Computed values

Formula & Symmetry & Case & Theory & Surface energy [J/m²] \\
\hline
Cd2SeS & I-42d & (110) surface & r2SCAN+rVV10 & 0.5 \\